First-principles data

The 121Sb Mössbauer spectrum of Sn₅SbSe₄ (space group No. 87) was studied in r2SCAN+rVV10, where its Sb isomer shift relative to InSb equals -0.43 mm/s, its quadrupolar coupling constant at the Sb nucleus equals -7.26 mm/s, its V_zz(Sb) equals 16.6 ×10²¹ V/m² and its EFG asymmetry parameter η at the Sb site equals 0.00.
Within r2SCAN meta-GGA, SrMg₄Sn₂ (space group No. 136) is found to have a mean Bader charge on strontium atoms of 1.38 e, a mean Bader charge on magnesium atoms of 1.13 e and a mean Bader charge on tin atoms of -2.94 e.
Au₂ZnGa (space group No. 15) was studied in r2SCAN meta-GGA, where its Ga quadrupolar coupling magnitude equals 20.7 MHz and its highest Ga NQR frequency equals 10.4 MHz.
Within r2SCAN meta-GGA, TlY(SeO₄)₂ (space group No. 164) is found to have an electron mass m* in the basal (ab) plane of 0.50 m_0 and an electron effective mass along [001] of 1.2 m_0.
Within r2SCAN meta-GGA, La₈RuRh₃ (space group No. 21) is found to have an average volume per atom of 33.1 Å³/atom.
Ca₂InMoO₆ (space group No. 14) was studied in r2SCAN+U, where its modulus of rigidity equals 74.7 GPa, its tensile modulus equals 194 GPa, its Poisson's ratio equals 0.30, its ρ_calc equals 5.20 g/cm^3, its K equals 160 GPa and its A_U equals 0.05.
AuSb₃S (space group No. 11) was studied in r2SCAN+rVV10, where its volume-normalised absorption cross-section of a small spherical particle in water over 400–700 nm equals 10 μm²/μm³ and its volume-normalised absorption cross-section of a small spherical particle in water over 700–1350 nm equals 2.6 μm²/μm³.
Within r2SCAN+rVV10, ThAsTe (space group No. 129) is found to have an avg. Bader vol. (Th) of 22.2 Å3, an avg. Bader vol. (As) of 24.5 Å3 and an avg. Bader vol. (Te) of 35.2 Å3.